According to HSE03, a 2D sheet of YTeBr (Pmmn) (2 layers) has a theoretical bandgap energy of 1.93 eV.
According to DFT (LDA), Pb2ZrSnO6 (R3) has an enthalpy of mixing ΔH_mix from the R3c end members PbSnO3 and PbZrO3 of -18.68 meV per atom.
At the DFT (LDA) level, BaAuZn2Si (100) (I4mm) (6.6 Å film) shows a work function Φ of 3.17 eV.
At the DFT-PBEsol level, a thin (101)-oriented layer of Ca2ScPd3 (about 10 Å thick (on the ordered crystal's own axes), with Sr for the outermost Ca) shows a mean NN distance of 2.767 Å, a vertical height h between the lowest and highest atoms of 8.618 Å and a distance from a substituted site to the nearest host atom in the film of 2.902 Å.
At the r²SCAN+SOC level, CrB-type ScGa (100) (4.0 Å film) shows a work function Φ of 3.40 eV.
At the DFT (r2SCAN) level, lanthanum on the calcium site in Ba2CaMg3 (P4/mmm) (1 in 4) shows a cell length a of 4.221 Å, a lattice parameter c of 12.85 Å, an average distance from the dopant site to its 8 nearest neighbors of 3.476 Å and a relative variation of the volume per atom of -0.030 %.
At the DFT (r2SCAN) level, Sc3NiAl5 (10-10) (P-62m) (11.6 Å film) shows a DOS within ~0.2 eV of EF of 0.633 states/eV per atom.
According to DFT (r2SCAN), tin on the zinc site in Ca5Zn2Al (Fmmm) (1 in 8) (remark: doubtful) has a substitutional energy of -1.11 eV.
At the DFT-PBEsol level, sulfur on the tellurium site in GaBiTe2 (R-3m) (1 in 14) shows a theoretical energy gap between occupied and unoccupied states of 0.129 eV.
At the optB88-vdW level, CoCu2 (P2/m) (remark: doubtful: it includes the strain energy of another functional's geometry) shows an E_f of 0.14 eV atom⁻¹.
According to r²SCAN+SOC, a neutral missing carbon atom (next to 1 Mo, 2 Nb and 3 Ta) in Ta4NbMo2C7 (Cm) (42-atom cell) has a DOS within ~0.4 eV of EF of 0.381 states/eV per atom.
At the hybrid DFT (HSE06) level, Ca5MgS6 (010) (C2/m) (17.7 Å film) shows an ionization potential (IP) of 4.94 eV.